Simulation summary

* trigonal CrAu$_{2}$O$_{2}$ in P$\bar{3}$m1, +1% (0001) biaxial strain, out-of-plane dimension fixed: AM05 (remark: doubtful: the k-mesh, or the interpolation on it, may be too coarse) magnetization M 0.54 μB/atom
* hexagonal Sr$_{2}$Li$_{2}$PAs in P$\bar{6}$m2: CAM-B3LYP calculated energy band gap 4.64 eV